Task: estimate the PBEsol result for HfPtCuIn [F-43m].
Answer: cell volume per atom 16.7 Å^3/atom

Q: What does PBEsol give for ordered ZnS0.25Se0.5Te0.25 [R3m]?
A: The cell volume per atom is 22.9 Å^3/atom.